First-principles data

PBEsol run on MgAl2 (space group P-3m1), (0001) surface, 7.2 Å film finished: WF = 4.12 eV
SCAN run on β-Si₃N₄(0001), 4.4 Å thick film (remark: doubtful: it includes the strain energy of another functional's geometry) finished: E_surf = 3.21 J m-2 [lab value: Si3N4 (phase not stated): mean surface energy 1.8 J/m² (clean powder surface)]
HSE06@PBE run on rhombohedral ZnSiN₂ (space group R3m) finished: computed E_g = 2.06 eV
PBEsol run on monoclinic PtNi₂Ti₂Si (space group P2₁/m) (remark: doubtful: it includes the strain energy of another functional's geometry) finished: formation enthalpy = -0.69 eV/atom
PBE+SOC run on 2H-NbS2 (space group P63/mmc), sheet, 2 layers finished: electronic density of states near the Fermi level (within about 0.2 eV) = 0.848 states/eV per atom
PET-OMAD-S (machine-learned potential) run on Pb5S4Se (space group I4/mmm) finished: formation enthalpy = -0.54 eV/atom
PBE+D4 run on Cd2Hg3Zn3S8 (space group P3m1), Au substituting for Zn (site 2 of 3), 11.1% Au (remark: doubtful: the moment doesn't fit the electron count, so bands are partly filled on this k-mesh) finished: computed E_gap (HOMO-LUMO) = 0.000 eV
PBEsol run on rhombohedral ordered In₀.₅Ga₀.₅S (space group R3m), atomically thin sheet, 1L nanosheet (remark: doubtful) finished: electron affinity (EA) = 4.59 eV
HSE06@PBE run on hexagonal ZrSiC₂(10-10) (space group P6₃mc), 14.3 Å thick film finished: ionization potential (IP) = 3.50 eV
PET-OMAD-S (machine-learned potential) run on CdMgZn2S3Se (space group Cm) finished: formation enthalpy = -0.87 eV/atom
PBEsol run on monoclinic ordered BeSiAs₀.₅P₁.₅ (space group Pm) finished: computed E_g = 0.00 eV
r²SCAN run on wurtzite BP(11-20), 6.3 Å thick film finished: ionization potential (IP) = 5.87 eV
r²SCAN run on rhombohedral ordered Sc₀.₇₅Al₀.₂₅N(11-20) (space group R-3m), 7.8 Å thick film finished: ionization potential (IP) = 3.45 eV
r²SCAN run on hcp In(0001), 10.5 Å thick film finished: electronic density of states near the Fermi level (within about 0.2 eV) = 0.327 states/eV per atom
LDA run on cubic Ni(311) (space group Fm-3m), 5.2 Å thick film finished: electronic density of states near the Fermi level (within about 0.2 eV) = 1.837 states/eV per atom, spin polarisation near the Fermi level = -74.40 %, largest single-site spin moment (m_max) = 0.679 μB
vdW-DF-cx run on orthorhombic FeTe₂(001), 7.8 Å thick film finished: WF = 4.69 eV
HSE06@PBE run on orthorhombic ordered WSe₁.₅Te₀.₅ (space group Pmc2₁), atomically thin sheet, 1L nanosheet finished: computed E_g = 1.93 eV
PBE+D3(BJ) run on rhombohedral In₃Te₄ (space group R-3m), atomically thin sheet, 1L nanosheet finished: average distance from each atom to its closest neighbor = 2.935 angstrom, distance between the outermost atomic planes = 10.62 angstrom, lattice parameter a = 4.253 angstrom
PBE+D3(BJ) run on monoclinic ordered Zr₀.₅Ti₀.₅Se₂ (space group P2/m), atomically thin sheet, 2 monolayers finished: cleavage energy = 0.53 J m-2
PBEsol run on rhombohedral SnPbS₂ (space group R-3m), neutral Sn monovacancy, 28-atom simulation cell finished: computed widest gap in the density of states around E_F = 0.203 eV, computed E_gap (HOMO-LUMO) = 0.000 eV [lab value: undoped SnPbS2 (Pnma): optical gap 1.05 eV]
PBEsol run on CsCl-type CsBr finished: V/N = 38.0 Å^3/atom
r²SCAN run on HfNbN2 (space group P-6m2) finished: electronic density of states near the Fermi level (within about 0.4 eV) = 0.346 states/eV per atom
PBEsol run on NaCl-type AgCl, Pb atom occupying an Ag lattice site, 1/16 substitution finished: lattice parameter a = 5.506 angstrom, average distance from the dopant site to its 6 nearest neighbors = 2.857 angstrom, per-atom volume change ΔV/V_0 = 3.465 %
EAM (force field) run on B2 AlCo(110), 10.1 Å thick film finished: E_surf = 1.33 J m-2
PBEsol run on BaSrTi2O6 (space group Amm2), Ta substituting for Ti, 1 in 6 finished: substitution energy E_sub = 0.51 eV
PBEsol run on monoclinic InSc₅N₆ (space group P2/m) finished: computed widest gap in the density of states around E_F = 0.491 eV, computed E_gap (HOMO-LUMO) = 0.491 eV
PBEsol run on orthorhombic In₂NP(110) (space group Pmc2₁), 6.6 Å thick film finished: electron affinity (EA) = 4.32 eV
PBE run on monoclinic SnCoNa₂O₄ (space group C2/m), Al atom occupying a Co lattice site, 1/4 substitution finished: substitution energy E_sub = -4.28 eV
PBE run on WC-type NbN(11-20), 4.4 Å thick film finished: WF = 3.76 eV [lab value: NbN (phase not stated): work function 3.92 eV]
PET-OMat-S (machine-learned potential) run on rhombohedral AuCoSi₄(11-20) (space group R-3m), 7.8 Å thick film finished: E_surf = 0.97 J m-2
PBE0@PBE run on rhombohedral AlY₂LaO₆ (space group R3), N atom occupying an O lattice site (next to 1 Al, 1 La and 2 Y), 8.33% N doping finished: computed E_gap (HOMO-LUMO) = 2.992 eV, cell spin magnetic moment = 1 μB, largest single-site spin moment (m_max) = 0.254 μB
LDA run on Al2AsP (space group P-4m2) (remark: doubtful: it includes the strain energy of another functional's geometry) finished: alloy formation enthalpy from the F-43m parent compounds AlAs and AlP = 6.590 meV atom⁻¹